{"formula": "an O vacancy near the interface of amorphous Y2O3 on amorphous SiO2", "case": "5.6 Å into the amorphous SiO2 from interface 1, at a site bonded to 2 Si", "xc": "TASK", "remark": "one site in one model; a metastable level in HSE06; includes a wider rearrangement of the stack; an unsure charge correction; the same calculation in HSE06 missed its lab check", "E(+2/+1) − E_V, with E_V of amorphous Y₂O₃ [eV]": 2.73}